Calculated properties

Compound, Symmetry, Method, Remark, Magnetization M [μB per atom]
TiVO4, Pca21, r2SCAN, the magnetic order is undecided, 0.2
V7Ga, "Im-3m, cubic", PBE, -, 0.0
antiperovskite Ca3BiN, -, r2SCAN, -, 0.0
Pt3VO8, "P-3m1, trigonal", r2SCAN, the magnetic order is undecided, 0.1
Cs2CoMnS4, "C2/c, monoclinic", r2SCAN, -, 0.0
Hf2N2Te, "Fmm2, orthorhombic", r2SCAN, -, 0.0
NbRhP, Pnma, r2SCAN, -, 0.0
AgRuF8, C2, PBE, -, 0.0
Cr2SeCl8, "C2/m, monoclinic", r²SCAN+rVV10, -, 0.0
Li3GeVO5, "C2/m, monoclinic", r²SCAN+U+rVV10, -, 0.0
TlVF6, "R-3, rhombohedral", r2SCAN, -, 0.0
CaMnSi2O6, C2/c, PBE, -, 0.0
La2Sn5, "Cmmm, orthorhombic", PBE, -, 0.0
LiTaO2F2, Cmmm, r2SCAN, -, 0.0
Mn4Pd, "I4/mmm, tetragonal", r2SCAN, -, 0.0
Cs2Se, Fm-3m, r2SCAN, -, 0.0